With PBEsol, we obtain for the Pd₂Al(100) surface [Pnma, no. 62] (slab thickness = 5.4 Å) a computed band gap of 0.00 eV. Calculations on the Pb₃SeTe₂(110) surface [P4/nmm, no. 129] (slab thickness = 9.6 Å) with HSE06 yield a computed band gap of 1.14 eV. Calculations on Li₅Sc₃ [Cmmm, no. 65] with HSE06 yield a computed band gap of 0.00 eV. With LDA, we obtain for ZrAg₂ [I4/mmm, no. 139] a computed band gap of 0.00 eV. With LDA (VWN), we obtain for Ca₄Zn₂N₂BiSb [I4/mmm, no. 139] a computed band gap of 0.00 eV. Calculations on the (100) surface of Pt4Cu3 [I4/mmm] (6.8 Å film) with HSE06 yield a computed band gap of 0.00 eV. With PBEsol+U+D3(BJ), we obtain for a (11-20)-oriented slab of GdPtP (approximately 10 Å thick) a computed band gap of 0.00 eV. Calculations on Na3TeH [Pm-3m] with PBEsol+D3(BJ) yield a computed band gap of 2.88 eV. With HSE06, we obtain for CsHS₂O₇ [P-1, no. 2] a computed band gap of 7.44 eV. With HISS, we obtain for the CoCu₂Al₂(110) surface [I4mm, no. 107] (slab thickness = 4.2 Å) a computed band gap of 0.00 eV. With WC, we obtain for the Y₂ScAlO₆(010) surface [P2₁/c, no. 14] (slab thickness = 5.5 Å) a computed band gap of 3.44 eV. With PBEsol, we obtain for CoPtNi3Al3 [Amm2] a computed band gap of 0.00 eV.